Simulation summary

According to LAK on r²SCAN geometries, an In atom (bonded to 6 O; 2.52 Å from the defect) at interstitial H (charge -1; as a hydroxyl; nearest metals Zn at 2.4 Å, Zn at 2.4 Å, Zn at 2.5 Å, In at 2.5 Å and In at 3.1 Å) in In-Zn-O in the amorphous phase (In:Zn at. ratio 5:1) (remark: such values missed their lab check, which had only other elements; a learned potential made the glass; metals trap two of the electrons, and in HSE06 such forms are almost never as stable as charge +1; includes a lasting rearrangement of the glass) has a ¹¹⁵In nuclear quadrupole coupling constant (C_Q) of -150 MHz.
According to LAK on r²SCAN geometries, an In atom (bonded to 6 O; 3.94 Å from the defect) at an O vacancy holding one H (charge +1; as H on metal; the missing O was bonded to 3 In and 1 Zn; nearest metals In at 2.1 Å, In at 2.2 Å, In at 2.5 Å, Zn at 2.7 Å and In at 3.6 Å) in In-Zn-O in the amorphous phase (In:Zn at. ratio 2:1) (remark: such values missed their lab check, which had only other elements; a learned potential made the glass; includes a lasting rearrangement of the glass) has a ¹¹⁵In nuclear quadrupole coupling constant (C_Q) of 177 MHz.
According to r²SCAN, an In atom (bonded to 6 O; 2.75 Å from the defect) at an O vacancy (charge +2; the missing O was bonded to 3 In; nearest metals In at 2.3 Å, In at 2.5 Å, In at 2.8 Å, In at 3.0 Å and In at 3.1 Å) in amorphous In-Ga-Zn-O (In:Ga:Zn = 4:1:1) (remark: such values missed their lab check, which had only other elements; a learned potential made the glass) has a ¹¹⁵In nuclear quadrupole coupling constant (C_Q) of -443 MHz and a η (EFG) of 0.76.
According to r²SCAN, an In atom (bonded to 6 O at 2.14 to 2.32 Å) in amorphous-phase In2O3 (non-defective cell, melt-quench realization 5) (remark: such values missed their lab check, which had only other elements; a learned potential made the glass) has a ¹¹⁵In nuclear quadrupole coupling constant (C_Q) of 74 MHz and a η (EFG) of 0.47.
According to HSE06 on r²SCAN geometries, an In atom (bonded to 6 O at 2.08 to 2.35 Å) in amorphous In-Ga-Zn oxide (In:Ga:Zn = 2:1:3) (defect-free, quenched sample 4) (remark: such values missed their lab check, which had only other elements; a learned potential made the glass) has a ¹¹⁵In nuclear quadrupole coupling constant (C_Q) of 293 MHz.
At the HSE06 on r²SCAN geometries level, an In atom (bonded to 5 O at 2.11 to 2.18 Å) in In-Ga-O in the amorphous phase (In:Ga at. ratio 1:2) (non-defective cell, melt-quench realization 8) (remark: such values missed their lab check, which had only other elements; a learned potential made the glass) shows a ¹¹⁵In nuclear quadrupole coupling constant (C_Q) of 274 MHz.
At the LAK on r²SCAN geometries level, an In atom (neighbours O at 2.05, 2.08, 2.11, 2.13 and 2.33 Å; nearest metal Ga at 2.99 Å; 3.94 Å from the defect) at interstitial H (charge +1; as a hydroxyl; nearest metals In at 2.4 Å, In at 2.6 Å, In at 2.6 Å, In at 2.8 Å and In at 2.9 Å) in amorphous In-Ga oxide (In:Ga = 3:1) (remark: such values missed their lab check, which had only other elements; a learned potential made the glass) shows a ¹¹⁵In nuclear quadrupole coupling constant (C_Q) of 202 MHz and a η (EFG) of 0.49.
According to LAK on r²SCAN geometries, an In atom (bonded to 5 O and 1 H; to 6 O without the defect; 2.23 Å from the defect) at an O vacancy holding one H (charge +1; as H on metal; the missing O was bonded to 3 In and 1 Ga; nearest metals In at 2.1 Å, In at 2.3 Å, In at 2.3 Å, Ga at 2.4 Å and Ga at 3.7 Å) in amorphous In-Ga-Zn-O (In:Ga:Zn = 3:2:1) (remark: such values missed their lab check, which had only other elements; a learned potential made the glass; the sign means little, as η is near 1) has a ¹¹⁵In nuclear quadrupole coupling constant (C_Q) of 284 MHz.
At the LAK on r²SCAN geometries level, an In atom (bonded to 6 O; 3.92 Å from the defect) at an O vacancy with one H 2.9 Å away (charge -1; as H on metal; the missing O was bonded to 2 In and 2 Ga; the metals nearest to the vacant site are Zn at 0.9 Å, In at 2.2 Å, In at 2.4 Å, Ga at 2.6 Å and Zn at 3.4 Å) in amorphous In-Ga-Zn-O (In:Ga:Zn = 2:3:1) (remark: such values missed their lab check, which had only other elements; a learned potential made the glass; metals trap two of the electrons, and in HSE06 such forms are almost never as stable as charge +1) shows a ¹¹⁵In nuclear quadrupole coupling constant (C_Q) of -133 MHz.
According to r²SCAN, an In atom (bonded to 4 O at 2.06 to 2.11 Å) in amorphous In-Ga-Zn-O (In:Ga:Zn = 3:1:1) (non-defective cell, melt-quench realization 8) (remark: such values missed their lab check, which had only other elements; a learned potential made the glass) has a ¹¹⁵In nuclear quadrupole coupling constant (C_Q) of -109 MHz and a η (EFG) of 0.75.
At the HSE06 on r²SCAN geometries level, an In atom (bonded to 5 O; to 6 O without the defect; 2.39 Å from the defect) at an O vacancy (charge +2; the missing O was bonded to 2 In and 1 Zn; nearest metals In at 2.4 Å, Zn at 2.5 Å, In at 2.6 Å, In at 3.3 Å and In at 3.6 Å) in amorphous In-Ga-Zn-O (In:Ga:Zn = 10:1:1) (remark: such values missed their lab check, which had only other elements; a learned potential made the glass; the structure isn't a minimum in HSE06; includes a lasting rearrangement of the glass) shows a ¹¹⁵In nuclear quadrupole coupling constant (C_Q) of 203 MHz.
According to LAK on r²SCAN geometries, an In atom (bonded to 4 O; 3.86 Å from the defect) at an O vacancy (charge 0; the missing O was bonded to 1 In and 2 Ga; nearest metals Ga at 1.5 Å, Ga at 1.8 Å, In at 2.9 Å, In at 2.9 Å and Zn at 3.2 Å) in amorphous In-Ga-Zn oxide (In:Ga:Zn = 1:2:1) (remark: such values missed their lab check, which had only other elements; a learned potential made the glass) has a ¹¹⁵In nuclear quadrupole coupling constant (C_Q) of 190 MHz.
According to HSE06 on r²SCAN geometries, an In atom (bonded to 5 O; 2.94 Å from the defect) at interstitial H (charge +1; as a hydroxyl; nearest metals Zn at 2.3 Å, Zn at 2.4 Å, Zn at 2.5 Å, Ga at 2.6 Å and In at 2.9 Å) in a-InGaZnO4 obtained at a quenching rate of 3 K ps⁻¹ (remark: such values missed their lab check, which had only other elements; a learned potential made the glass; includes a lasting rearrangement of the glass) has a ¹¹⁵In nuclear quadrupole coupling constant (C_Q) of 395 MHz.
According to HSE06 on r²SCAN geometries, an In atom (bonded to 5 O; 3.78 Å from the defect) at interstitial H (charge +1; as a hydroxyl; nearest metals Ga at 2.5 Å, In at 2.6 Å, In at 2.9 Å, Ga at 3.1 Å and Ga at 3.2 Å) in amorphous In-Ga oxide (In:Ga = 1:1) (remark: such values missed their lab check, which had only other elements; a learned potential made the glass) has a ¹¹⁵In nuclear quadrupole coupling constant (C_Q) of -148 MHz.
At the HSE06 on r²SCAN geometries level, an In atom (bonded to 5 O and 1 H; to 6 O without the defect; 1.90 Å from the defect) at an O vacancy with one H 2.0 Å away (charge -1; as H on metal; the missing O was bonded to 3 In and 1 Zn; the metals nearest to the vacant site are Zn at 1.5 Å, In at 2.0 Å, In at 2.3 Å, In at 2.8 Å and In at 3.0 Å) in In-Zn-O in the amorphous phase (In:Zn at. ratio 1:1) (remark: such values missed their lab check, which had only other elements; a learned potential made the glass; it may ionize in a larger cell; metals trap two of the electrons, and in HSE06 such forms are almost never as stable as charge +1) shows a ¹¹⁵In nuclear quadrupole coupling constant (C_Q) of -232 MHz.
At the LAK on r²SCAN geometries level, an In atom (bonded to 5 O; 3.14 Å from the defect) at interstitial H (charge -1; as H on metal; nearest metals Zn at 1.7 Å, Zn at 1.8 Å, Zn at 2.9 Å, Zn at 2.9 Å and In at 3.1 Å) in amorphous In-Ga-Zn oxide (In:Ga:Zn = 5:1:6) (remark: such values missed their lab check, which had only other elements; a learned potential made the glass; usually not the lowest form at this charge) shows a ¹¹⁵In nuclear quadrupole coupling constant (C_Q) of 197 MHz.